Simulation summary

Compound  Case  Functional  Remark  Result
decomposition of adsorbed Ru(CO)₂ to adsorbed Ru(CO) and adsorbed CO on the Ru(0001) surface  -  harmonic transition-state theory on optB88-vdW//rev-vdW-DF2  the same calculation in rev-vdW-DF2 missed its lab check on barriers; a ligand is bound by another atom than usual  200 °C forward rate constant, log10(k/s⁻¹) 9.9; 300 °C forward rate constant, log10(k/s⁻¹) 10.6; 400 °C forward rate constant, log10(k/s⁻¹) 11.1
reaction AlH(MeCp)* → Al(MeCp)* + H* on Al-terminated D023-ZrAl3(110)  -  harmonic transition-state theory on r2SCAN+rVV10//rev-vdW-DF2  the same calculation in rev-vdW-DF2 missed its lab check on barriers  200 °C forward rate constant, log10(k/s⁻¹) 11.2; 300 °C forward rate constant, log10(k/s⁻¹) 11.5; 400 °C forward rate constant, log10(k/s⁻¹) 11.8; log₁₀(k_−1/s⁻¹), reverse step, per site with θ = 1 for each reacting adsorbate, T = 300 °C 11.3
the reaction CH3CH(CH3)OH* → CH3CH(CH3)O* + H* on Ir(111) precovered with 2.5 Me-amd per nm²  1.61 nm² cell, Me-amd: N,N'-dimethylacetamidinate  harmonic transition-state theory on rev-vdW-DF2  this method missed its lab check on clean surfaces' barriers; may be too fast, as any rise to the separated fragments isn't counted  200 °C forward rate constant, log10(k/s⁻¹) 6.3; 300 °C forward rate constant, log10(k/s⁻¹) 7.2; 400 °C forward rate constant, log10(k/s⁻¹) 7.9
the reaction CH2* + O* → CH* + OH* on Rh(100)  -  harmonic transition-state theory on optB88-vdW//rev-vdW-DF2  the same calculation in rev-vdW-DF2 missed its lab check on barriers  log10 of the forward reaction rate per site in s⁻¹ at unit coverages and 200 °C 4.7; log10 of the forward reaction rate per site in s⁻¹ at unit coverages and 300 °C 6.0; log10 of the forward reaction rate per site in s⁻¹ at unit coverages and 400 °C 6.9; log₁₀(k_−1/s⁻¹), reverse step, per site with θ = 1 for each reacting adsorbate, T = 300 °C -0.2